Li3GaAs2 [I-42d] by HSE → calculated minimum direct energy gap 1.79 eV
HfTiN2Cl2 [P2/c] by r²SCAN+rVV10 → crystal density 5.02 g/cm^3, signed distance to the hull of all other phases (positive above) 24 meV atom⁻¹, cohesive energy (E_coh) 5.98 eV/atom